DFT results

Formula	Symmetry	System	Functional	Result
trigonal ordered Sc0.5Ga0.5N	P3m1	strained +5.4% in shear between [11-20] and [0001]	DFT (PBEsol)	average nearest-neighbor distance ⟨dNN⟩ 1.990 Å; d_min(N–first shell) 1.943 Å; maximum distance from N to its first-shell neighbors 2.125 Å
trigonal ordered Al0.5In0.5P	P3m1	same cell size and shape as AlInAs2	DFT (PBEsol)	average nearest-neighbor distance ⟨dNN⟩ 2.494 Å; average distance from the P site to the atoms in its nearest-neighbour shell 2.590 Å
BiSbSeTe2	-	two-dimensional crystal, uniaxially strained in-plane by +3.2%, normal to a shortest lattice vector, remaining dimensions unchanged	DFT (PBE)	average nearest-neighbor distance ⟨dNN⟩ 3.047 Å; thickness t measured between outermost atomic centres 7.077 Å; d_min(Bi–first shell) 3.066 Å; maximum distance from Bi to its first-shell neighbors 3.140 Å
NaLuAl4	Pm	on the lattice of NaScAl4	DFT (PBEsol)	average nearest-neighbor distance ⟨dNN⟩ 2.822 Å; average distance from the Lu site to its 14 nearest neighbors 3.159 Å
BaCaNb2O6	P4/mmm	-4.5% biaxial strain in the (001) plane, other dimensions held	DFT (PBEsol)	average nearest-neighbor distance ⟨dNN⟩ 2.100 Å; d_min(Ca–first shell) 2.720 Å; maximum distance from Ca to its first-shell neighbors 2.722 Å
CrVO4	Cmcm	on the lattice of CrPO4	r2SCAN meta-GGA	average nearest-neighbor distance ⟨dNN⟩ 1.732 Å; average distance from the V site to its 4 nearest neighbors 1.704 Å
hexagonal Ru6Ge2Si	P-6	(0001) in-plane biaxial strain of +1%, no out-of-plane cell relaxation	DFT (PBEsol)	average nearest-neighbor distance ⟨dNN⟩ 2.425 Å; d_min(Ru–first shell) 2.339 Å
orthorhombic ordered Ba0.5Sr0.5TiO3	Amm2	strained +1.2% in shear between [010] and [001]	DFT (PBE)	average nearest-neighbor distance ⟨dNN⟩ 2.060 Å; d_min(Sr–first shell) 2.664 Å; maximum distance from Sr to its first-shell neighbors 3.064 Å
Mg2SnHgO4	R3m	on the lattice of Mg2GeHgO4	PBE+D3(BJ)	average nearest-neighbor distance ⟨dNN⟩ 2.106 Å; average distance from the Sn site to its 6 nearest neighbors 2.151 Å
hexagonal IrAs	P6_3/mmc	same cell size and shape as CoAs	r2SCAN meta-GGA	average nearest-neighbor distance ⟨dNN⟩ 2.388 Å; average distance from the Ir site to its 8 nearest neighbors 2.414 Å
monoclinic Zr3Si3N8	Pm	same cell size and shape as Ge3Si3N8	DFT (PBE)	average nearest-neighbor distance ⟨dNN⟩ 1.781 Å; average distance from the Zr site to its 4 nearest neighbors 2.009 Å
hexagonal Ga2NI	P-6m2	same cell size and shape as Ga2NBr	r2SCAN+rVV10	average nearest-neighbor distance ⟨dNN⟩ 2.405 Å; average distance from the I site to its 3 nearest neighbors 3.116 Å
ReWS4	P-6m2	on the lattice of TaWS4	PBE+D3(BJ)	average nearest-neighbor distance ⟨dNN⟩ 2.408 Å; average distance from the Re site to its 6 nearest neighbors 2.392 Å
tetragonal Cu2MnSnS4	I-42m	same cell size and shape as Cu2MnSnSe4	DFT (PBEsol)	average nearest-neighbor distance ⟨dNN⟩ 2.435 Å; average distance from the S site to its 4 nearest neighbors 2.463 Å
ZrTe2	-	sheet, on the lattice of TiTe2	DFT-LDA	average nearest-neighbor distance ⟨dNN⟩ 2.835 Å; thickness t measured between outermost atomic centres 3.824 Å; average distance from the Zr site to its 6 nearest neighbors 2.835 Å
rhombohedral LiOH	R3m	-4.5% [0001] uniaxial strain, lateral dimensions fixed	DFT (PBEsol)	average nearest-neighbor distance ⟨dNN⟩ 1.287 Å